{"formula": "SiH2(NEt2)2 adsorbed on bare Ta(110)", "case": "coverage 0.81 × 10¹⁴ cm⁻², molecular state", "xc": "vdW-DF2", "remark": "at best metastable, as a reacted form is lower in r2SCAN+rVV10", "shortest bond from adsorbate Si to surface Ta [Å]": 2.70}
{"formula": "monoclinic ZrO2", "sg": "P21/c", "case": "Ca on Zr's site next to Cl on O's site, charge 0, spin 1/2, on the O site with 3 Zr at a mean 2.09 Å, about C1 symmetry, nucleus: Zr with 7 O at 2.05 to 2.25 Å, 4.5 Å from the atom with the most spin", "xc": "HSE06", "remark": "this charge is never the stable one; the isotropic part is numerically unsure by about 3 MHz; the isotropic part lacks core polarization", "⁹¹Zr Fermi contact term A_iso [MHz]": -6.03}
{"formula": "Al–O bond cleavage in Al(OH)F(H2O)-OAl(OH)2(H2O) (a cluster model of Al2O3) by HCl in aqueous solution", "case": "3 additional explicit water molecules, 1 M preassociated etchant, incoming ligand binds to the metal first", "xc": "r2SCAN-D4/SMD//B3LYP-D4", "remark": "this method missed its lab check; the metal has fewer neighbors than in many solids, so may react far more easily than its film; the metal may hold too few waters; ωB97M-V's barriers on metals are below measured ones; forms with a further bridge, which can be much lower, were left out", "largest free energy barrier at 25 °C measured from the reactants or any preceding minimum [kJ/mol]": 66.4, "log10 of the Eyring rate constant per bond (s⁻¹) at 25 °C and 1 M preassociated etchant": 1.2}
{"formula": "an adlayer of EtCp on Al/Ru-terminated RuAl(110)", "case": "1.01 nm² cell", "xc": "rev-vdW-DF2", "work function of the adsorbate-covered surface at 1.0 per nm² [eV]": 3.98, "average Bader charge per adsorbate at a coverage of 1.0 nm⁻² [e]": -0.74, "work function of the adsorbate-covered surface at 2.0 per nm² [eV]": 3.57, "average Bader charge per adsorbate at a coverage of 2.0 nm⁻² [e]": -0.74, "work function of the adsorbate-covered surface at 3.0 per nm² [eV]": 3.48, "average Bader charge per adsorbate at a coverage of 3.0 nm⁻² [e]": -1.03}
{"formula": "amorphous InZnO_x (In/Zn = 1/1)", "case": "Zn atom (bonded to 4 O; 3.29 Å from the defect) at an O vacancy with one H 4.1 Å away (charge -1; as H on metal; the missing O was bonded to 2 In and 2 Zn; the metals nearest to the vacant site are Zn at 1.6 Å, In at 1.8 Å, In at 2.5 Å, In at 3.1 Å and Zn at 3.3 Å)", "xc": "HSE06 on r2SCAN geometries", "remark": "such values missed their lab check; a learned potential made the glass; metals trap two of the electrons, and in HSE06 such forms are almost never as stable as charge +1", "⁶⁷Zn quadrupole coupling C_Q (eQV_zz/h) [MHz]": 27.8}
{"formula": "hexagonal hafnium diboride (HfB2)", "sg": "P6/mmm, No. 191", "case": "F interstitial (F_{i}), 1 bar F2 atmosphere, in the absence of compound formation", "xc": "PBEsol on rescaled r2SCAN geometries", "remark": "not checked against measurements", "common logarithm of the equilibrium F-to-host atom ratio in solid solution at 100 °C": -50.1, "common logarithm of the equilibrium F-to-host atom ratio in solid solution at 400 °C": -29.9, "common logarithm of the equilibrium F-to-host atom ratio in solid solution at 800 °C": -20.6}
{"formula": "the reaction CH3CH(CH2)NH2* → CH2CH(CH2)NH2* + H* on Al-terminated NiAl(100)", "xc": "harmonic transition-state theory on r2SCAN+rVV10//rev-vdW-DF2", "remark": "the same calculation in rev-vdW-DF2 missed its lab check on barriers", "lg(k_fwd/s⁻¹) at 200 °C": -1.4, "lg(k_fwd/s⁻¹) at 300 °C": 1.0, "lg(k_fwd/s⁻¹) at 400 °C": 2.6, "base-10 logarithm of the per-site reverse rate constant in s⁻¹ at 300 °C and unit coverages": -3.3}
{"formula": "bond-breaking step Al(C2H5)3* → Al(C2H5)2* + C2H5* on η2-CuAl(001) (b < c < a) terminated in Al/Cu", "xc": "optB88-vdW//rev-vdW-DF2", "remark": "this method puts whole depositions too far uphill", "reaction energy for separately adsorbed reactants and products [eV]": -0.42}
{"formula": "bare α-Al2O3(0001)", "case": "surface O atom (bonded to 3 Al, and to Si of the adsorbate; 0.1 Å below the adsorbate-free surface's top heavy atom; one of 2 alike) beside the adsorbed product of the step SiH3* → SiH2* + H* (earlier: SiH3(NiPr2) dissociates at its bond to NiPr2), coverage 0.73 per nm²", "xc": "PBEsol ΔSCF on r2SCAN+rVV10 geometries", "remark": "its lab check passed, but had no case like this; the product may have lower forms", "O 1s binding energy (referenced to the vacuum level of the adsorbate-free surface, calibrated to one measured line) [eV]": 536.32, "ΔE_B(O 1s) relative to the substrate line [eV]": 0.85}
{"formula": "protonolysis reaction WBr5 + CH3CH(CH3)OH → W(CH3CH(CH3)O)Br4 + HBr in the gas phase", "xc": "ωB97M-V//ωB97X-D3(BJ)", "remark": "this method missed its lab check on transition metals' reaction enthalpies; strong spin-orbit coupling is left out", "H(products) − H(reactants) at 298 K [kJ/mol]": -64.4, "Gibbs free energy of reaction at 100 °C and 1 bar [kJ/mol]": -53.9, "Gibbs free energy of reaction at 200 °C and 1 bar [kJ/mol]": -50.5, "Gibbs free energy of reaction at 300 °C and 1 bar [kJ/mol]": -47.0, "Gibbs free energy of reaction at 400 °C and 1 bar [kJ/mol]": -43.5}
{"formula": "tetragonal moly disilicide (MoSi2)", "sg": "I4/mmm, No. 139", "case": "K impurity, rich limits from the elemental reference phases or the onset of spontaneous vacancy formation, neglecting secondary compound phases", "xc": "r2SCAN", "remark": "this method missed its lab check; may not be converged with the cell's size; this route is in doubt", "activation energy for Si-vacancy-mediated diffusion at equilibrium under Mo-rich conditions, referenced to the most stable site [eV]": 2.05, "Si-rich equilibrium activation enthalpy of diffusion via V_Si, with its most stable site as the zero of energy [eV]": 2.75}
{"formula": "mono-F-terminated Si(100)-(2×1) (one F bonded to each dimer atom)", "case": "etch step (*Si)2SiF2 + Cl(g) → (*Si)SiClF2 + *Si• (Cl• breaking the Si-Si back bond; once the site has reacted with 1 F2), 1.18 nm^2 surface supercell", "xc": "r2SCAN+rVV10", "remark": "this method missed its lab check on barriers; no saddle was found; semilocal DFT tends to lower or remove radicals' barriers; the path was followed in a higher electronic state", "activation energy from the initial state [eV]": 0.00}
{"formula": "hydroxylated rutile SnO2(110) with 4.7 terminal OH and 4.7 bridging OH per nm²", "case": "reaction O-In(acac)2* + H2O → O-In(OH)(acac)* + Hacac (co-reactant's ligand exchange; following O-H* + In(acac)3 → O-In(acac)2* + Hacac; the grafted In is bonded to one O and one OH of the surface), periodic surface cell, 1.29 nm²", "xc": "rev-vdW-DF2//r2SCAN+rVV10", "remark": "not checked against measurements; other bonds change too; sensitive to the slab's thickness", "energy of reaction between isolated reactants and isolated products [eV]": 0.41, "energy of reaction from isolated reactants to adsorbed products, before any product desorbs [eV]": -0.59, "E_des (product) [eV]": 1.01}
{"formula": "amorphous In-Ga oxide (In:Ga = 2:1)", "case": "O atom (bonded to 2 In and 1 Ga; 2.87 Å from the defect) (the higher in shift of 2 such) at interstitial H (charge -1; as H on metal; nearest metals Ga at 1.6 Å, In at 2.1 Å, In at 2.6 Å, In at 3.2 Å and In at 3.5 Å)", "xc": "r2SCAN", "remark": "not checked against measurements; a learned potential made the glass; usually not the lowest form at this charge; without the cell's charged background, about 0.2 eV higher per unit of positive charge; with the core hole its sign may differ", "initial-state O 1s core-level shift (CLS) from the mean O binding energy in the defect-free film [eV]": -0.05, "initial-state O 1s core-level shift (CLS) from the same atom's binding energy in the pristine structure [eV]": -0.11}
{"formula": "HfSiO4", "sg": "I41/amd", "case": "vanadium (V, which isn't a vacancy) on Hf's site, in its lowest form at each charge", "xc": "DD-r2SCAN", "remark": "the supercell may bias an open shell's anisotropy; not checked against measurements", "P_min (q = -1, E_F at VBM), lowest principal value of the elastic dipole tensor P_ij (P > 0 for expansion) [eV]": -6.2, "elastic dipole tensor, middle principal component, q = -1, E_F at VBM, positive if the defect expands the lattice [eV]": -3.8, "largest principal value of the elastic dipole tensor in charge state -1 with the Fermi level at the VBM (positive for lattice expansion) [eV]": 1.2}
{"formula": "surface reaction Hf(NH2)Br2_ads → HfBr2_ads + NH2_ads at the Hf/N-terminated (100) surface of HfN", "xc": "harmonic transition-state theory on RPBE//rev-vdW-DF2", "lg(k_fwd/s⁻¹) at 200 °C": 2.6, "lg(k_fwd/s⁻¹) at 300 °C": 4.4, "lg(k_fwd/s⁻¹) at 400 °C": 5.7, "base-10 logarithm of the per-site reverse rate constant in s⁻¹ at 300 °C and unit coverages": 9.0}
{"formula": "SiH4 on Si-terminated PtSi(011) (cell axes b < a < c) pre-covered with 5.7 F/nm²", "case": "cell cross-section 1.58 nm^2", "xc": "optB88-vdW//rev-vdW-DF2", "remark": "the same calculation in rev-vdW-DF2 missed its lab check on clean surfaces; the surface itself rearranges; the layer rearranges into a lower form than its reference; it may split as it lands", "adsorption energy E_ads (negative = bound) [eV]": -0.32, "shift in adsorption energy vs. the clean surface (positive if weaker) [eV]": -0.04}
{"formula": "am-SiO2 with a surface OH concentration of 4.1 per nm²", "case": "N atom (in a molecule with no bond to the surface; bonded to 2 C and Zr; one of 3 alike) of intact adsorbed ZrCp(NMe2)3, adsorption density 0.69 nm⁻²", "xc": "r2SCAN ΔSCF on r2SCAN+rVV10 geometries", "remark": "not checked against measurements; one small patch, and a learned potential made the glass; the surface is metastable, as it has a lower form; at best metastable, as a reacted form is lower", "core-electron binding-energy shift, N 1s, relative to N bonded to 2 C and Zr in ZrCp(NMe2)3 gas, averaged over 3 such sites [eV]": 0.66, "initial-state part of the N 1s shift (relative to N bonded to 2 C and Zr in gaseous ZrCp(NMe2)3, a mean over 3 such atoms) [eV]": 1.31, "final-state (screening) part of the N 1s shift (relative to N bonded to 2 C and Zr in gaseous ZrCp(NMe2)3, a mean over 3 such atoms) [eV]": -0.65}
{"formula": "amorphous Ga-Zn oxide (Ga:Zn = 2:1)", "case": "O atom (bonded to 2 Ga and 1 Zn; 3.11 Å from the defect) at interstitial H (charge -1; as a hydroxyl; nearest metals Ga at 2.5 Å, Zn at 2.6 Å, Ga at 2.7 Å, Zn at 2.7 Å and Zn at 2.9 Å)", "xc": "r2SCAN", "remark": "not checked against measurements; a learned potential made the glass; metals trap two of the electrons; includes a lasting rearrangement of the glass; without the cell's charged background, about 0.2 eV higher per unit of positive charge; with the core hole its sign may differ", "initial-state O 1s core-level shift (CLS) from the mean O binding energy in the defect-free film [eV]": -0.32, "initial-state O 1s core-level shift (CLS) from the same atom's binding energy in the pristine structure [eV]": 0.06}
{"formula": "the gas-phase protolysis Ta(CH3)3ClF + HF → Ta(CH3)3F2 + HCl", "xc": "CCSD(T)//ωB97X-D3(BJ)", "remark": "the same calculation in ωB97M-V missed its lab check on activation energies; its basis overbinds saddles with such heavy atoms, so the barrier is probably too low", "activation enthalpy at 298 K relative to the separated reactants on the singlet surface [kJ/mol]": 23.1}
{"formula": "MgF2(110)", "case": "ligand transfer F* + SiCl3(CH3) → Cl* + SiFCl2(CH3), which hands Cl to a top Mg atom (originally bonded to 5 F), 1.58 nm² cell", "xc": "rev-vdW-DF2//r2SCAN+rVV10", "remark": "not checked against measurements", "relative energy of the most stable bound configuration found, referenced to the separated reactants [eV]": -1.03}
{"formula": "monoclinic gallium sesquioxide", "case": "substitutional K on the Ga site (KGa), Ga sublattice position coordinated by 6 O atoms, mean separation 2.00 Å, total spin magnetization 1 μB (charge state -1), 0 μB (charge state -2)", "xc": "HSE06", "remark": "one charge is never the lowest (negative U)", "total mass-weighted distortion ΔQ (-1/-2) [amu^½ Å]": 2.51, "max. atomic displacement, -1/-2 [Å]": 0.17}
{"formula": "solution-phase equilibrium [Mg(C2HO4)(H2O)4]⁺ ⇄ [Mg(C2O4)(H2O)4] + H⁺ (solvent: water)", "case": "ligand, in any protonation state: oxalate", "xc": "r2SCAN-D4/SMD//B3LYP-D4 with 12 explicit outer waters", "remark": "the same calculation in ωB97M-V/SMD missed its lab check; the method's mean absolute error on like measurements is 2.6 log units", "pKa value at 25 °C": -1.7}
{"formula": "beta-trisilicon tetranitride", "sg": "P63/m, No. 176", "case": "Ir interstitial (Ir_{i}), charge 0, spin 1/2, about C1 symmetry, nucleus: Si with 4 N at 1.72 to 1.74 Å, 3.54 Å from the atom with the most spin", "xc": "r2SCAN on HSE06 geometries", "remark": "the isotropic part lacks core polarization", "isotropic HFCC of ²⁹Si [MHz]": 1.95, "²⁹Si dipolar hyperfine coupling T (A∥ = a_iso + 2T) [MHz]": -1.15}
{"formula": "diamond (carbon)", "case": "S–C defect pair (S_{C}–C_{i}), charge +1, spin 1/2, about C1 symmetry, nucleus: C with 3 C at 1.43 to 1.53 Å and 1 S at 1.65 Å, 2.19 Å from the atom with the most spin", "xc": "r2SCAN on HSE06 geometries", "integrated spin magnetization in the atom's Voronoi volume [electrons]": 0.040}
{"formula": "amorphous Ga-Zn oxide (Ga:Zn = 1:5)", "case": "O atom (neighbours Ga at 1.90 Å (which has 4 O), Zn at 1.96 Å (4 O), Zn at 1.98 Å (4 O), Zn at 2.36 Å (5 O)), defect-free, quenched sample 4, 1 eV broadening, energy scale calibrated to ZnO's measured peak", "xc": "r2SCAN with a full core hole", "remark": "not checked against measurements; a learned potential made the glass", "absolute height of the 1st of 2 peaks in the oxygen K-edge absorption spectrum [Mb]": 1.18, "absolute height of the 2nd of 2 peaks in the oxygen K-edge absorption spectrum [Mb]": 0.44}
{"formula": "hafnium zirconate (HfZrO4)", "sg": "Pc, No. 7", "case": "W–H defect pair (W_{Hf}–H_{i}), μ_tot(q = +2) = 1 μB, μ_tot(q = +1) = 2 μB, q = +2 in a metastable atomic configuration", "xc": "DD-r2SCAN", "remark": "the pair isn't bound at some charges; the host also self-traps holes; such values missed their lab check", "vertical emission energy for radiative capture of a hole by the defect in charge state +1 [eV]": 2.38, "vertical optical ionization energy, hole to the valence band, initial charge state +2 [eV]": 4.20}
{"formula": "silicon nitride Si-N scission by OH⁻ with N(CH3)4⁺ (aqueous, cluster model Si(OH)2F-NHSiH3)", "case": "associative reaction path, 1 M etchant as a preformed complex, 3 added explicit waters", "xc": "ωB97M-V/C-PCM//B3LYP-D4", "remark": "this method missed its lab check; the change with temperature is unreliable; ωB97M-V's Si-N barriers are far below those from measured etch rates", "log10 of the Eyring rate constant per bond (s⁻¹) at 80 °C and 1 M preassociated etchant": 5.6}
{"formula": "solution-phase equilibrium [ScF2(H2O)4]⁺ ⇄ [ScF2(OH)(H2O)3] + H⁺ (solvent: water)", "xc": "ωB97M-V/SMD//B3LYP-D4 with no outer waters and a literature proton hydration energy", "remark": "this method missed its lab check; the method's mean absolute error on like measurements is 4.1 log units", "pKa value at 25 °C": 4.4, "standard-state reaction Gibbs free energy (25 °C) [kJ/mol]": 25.1}
{"formula": "amorphous Hf2Si2O5N2", "case": "reaction Si-O + H2 → Si-H + H-O of one molecule with one Si-O bond, at one 1.66 Å bond picked as typical, with the attacked Si bonded to 2 O and 2 N, and the leaving O to 1 Si and 2 Hf at angles of 92° and 97° to the bond", "xc": "r2SCAN+rVV10", "remark": "a learned potential made the glass; other bonds change too; the highest of 2 saddles", "zero-point vibrational energy (ZPVE) correction to the saddle-point energy relative to the free molecule and the gas-free glass [eV]": 0.17}
{"formula": "OH-saturated 4H-SiC(0001), each outermost Si carrying one OH", "case": "ordered monolayer of the aminosilane C11H19NSi (O-H* + R-SiMe2(NMe2) → O-SiMe2R* + HNMe2, R = benzyl), 3.05 molecules/nm², 2 per cell", "xc": "r2SCAN+rVV10 on rev-vdW-DF2 geometries", "remark": "not checked against measurements; on the hexagonally stacked one of this polytype's two terraces", "energy change per molecule on reaction of the gas with the uncoated surface (negative if energy is released) [eV]": -0.60}
{"formula": "In on Al's site near the interface of Al2O3 on As-terminated In0.5Ga0.5As(001)", "case": "5.1 Å deep in a-Al2O3 from interface 1 (top As-terminated (001) surface of In0.5Ga0.5As), 5-fold O-coordinated site", "xc": "HSE06", "remark": "one site in one model; one charge is only metastable; the glass itself may hold the carrier; includes a wider rearrangement of the stack; not converged with the cell's size; this method missed its lab check", "ε(0/-2) − E_VBM, a-Al2O3 [eV]": 4.65, "E_C − E_t (0/-2, a-Al2O3) [eV]": 0.79}